{"compound": "CoNi₄", "space_group": "I4/m, tetragonal", "method": "DFT (PBEsol)", "N(E) within ~0.2 eV of E_F [states/eV per atom]": 1.328, "electron spin polarization in an energy window around E_F [%]": -74.03, "largest local magnetic moment (spin contribution) [μ_B]": 1.703, "magnetocrystalline anisotropy energy E_MCA (positive favors an easy axis) [meV/atom]": -0.020, "K_MCA (> 0 for an easy axis) [MJ/m³]": -0.303, "orbital moment m_orb of the most strongly magnetic element [μ_B]": 0.072, "expt.": "Co0.2Ni0.8 (alloy, Fm-3m): magnetic anisotropy constant = -0.0004 MJ/m³ (293 K, K1; composition in %)"}
{"compound": "AgCu", "space_group": "R3̄m, rhombohedral", "system": "-1.5% uniaxial strain along [0001]", "method": "DFT (PBEsol)", "volume per atom [Å³ per atom]": 14.2}
{"compound": "MgHf5", "space_group": "P-62m", "method": "MACE-MPA-0 (machine-learned potential)", "bulk modulus [GPa]": 105}
{"compound": "Zr₂PdSi₂", "space_group": "Immm, orthorhombic", "method": "SevenNet-0 (machine-learned potential)", "frequency of the lowest Γ-point optical mode (negative values denote imaginary frequencies) [cm^-1]": 97.54}
{"compound": "Li₄H₁₆As₃PC₄O₁₂", "space_group": "P1, triclinic", "method": "r2SCAN+rVV10", "remark": "doubtful: it includes the strain energy of another functional's geometry", "E_form [eV per atom]": -1.10}
{"compound": "Ti₃SSe₃Te₂", "space_group": "P3m1, trigonal", "system": "on the lattice of Zr3SSe3Te2", "method": "r2SCAN+D3(BJ)", "N(E) within ~0.2 eV of E_F [states/eV per atom]": 0.418}
{"compound": "ZrTi2SeS5", "space_group": "Cm", "method": "r2SCAN+rVV10", "remark": "doubtful", "conduction-band effective mass [m₀]": 0.63}
{"compound": "Si₂Te₃", "space_group": "P3̄1m, trigonal", "method": "HSE06 hybrid DFT", "remark": "doubtful: it includes the strain energy of another functional's geometry", "E_form [eV per atom]": 0.01, "expt.": "Si2Te3 (P-31c): formation enthalpy = -18.6 kcal/mol (298 K)"}
{"compound": "WGaP", "space_group": "C2", "system": "+4.5% biaxial strain in the (001) plane", "method": "optB88-vdW", "N(E) within ~0.2 eV of E_F [states/eV per atom]": 0.341}
{"compound": "Mg₄Pt₃Hg", "space_group": "P4/mmm, tetragonal", "method": "DFT (PBEsol)", "N(E) within ~0.2 eV of E_F [states/eV per atom]": 0.290}
{"compound": "Hf₂MoC₂N", "space_group": "Imm2, orthorhombic", "method": "r2SCAN+SOC", "E_form [eV per atom]": -1.00}
{"compound": "CoAg₇", "space_group": "Fm3̄m, cubic", "method": "HSE12", "remark": "not the ground state", "volume per atom [Å³ per atom]": 17.2}